Calculated properties

| Formula | Case | Theory | Remark | Thermochemical threshold energy at 0 K [eV] |
|---|---|---|---|---|
| the gas-phase ion-pair formation e⁻ + MoCp2F → MoCpF⁺ + Cp⁻ + e⁻ | - | ωB97M-V//ωB97X-D3(BJ) | not checked against measurements | 8.32 |
| electron-impact ion-pair formation from gas-phase WF3Cl giving WF3⁺ and Cl⁻ | - | PBE0-D3(BJ)//ωB97X-D3(BJ) | not checked against measurements; a ground state's spin is unsure | 8.71 |
| gas-phase dissociative ionization e⁻ + MoCp2(OH) → MoCp2 + OH⁺ + 2 e⁻ | - | r2SCAN-D4//ωB97X-D3(BJ) | not checked against measurements | 16.18 |
| gas-phase ion-pair formation e⁻ + InH2(tBu) → InH(tBu)⁺ + H⁻ + e⁻ | - | r2SCAN-D4//ωB97X-D3(BJ) | not checked against measurements | 8.20 |
| RuO2(OH)⁻ formation through loss of neutral OH in DEA to gaseous RuO2(OH)2 | - | ωB97M-V//ωB97X-D3(BJ) | not checked against measurements | -0.22 |
| the gas-phase dissociative ionization e⁻ + LaCp3 → LaCp2⁺ + Cp + 2 e⁻ | - | r2SCAN-D4//ωB97X-D3(BJ) | not checked against measurements | 8.68 |
| gas-phase dissociative ionization e⁻ + CuH(hfac) → CuH + hfac⁺ (rearranged) + 2 e⁻ | hfac: hexafluoroacetylacetonato | B2GP-PLYP-D3(BJ)//ωB97X-D3(BJ) | not checked against measurements | 12.36 |
| gas-phase ion-pair formation e⁻ + Ti(OEt)3 → Ti(OEt)2⁺ + OEt⁻ + e⁻ | - | ωB97M-V//ωB97X-D3(BJ) | not checked against measurements | 9.22 |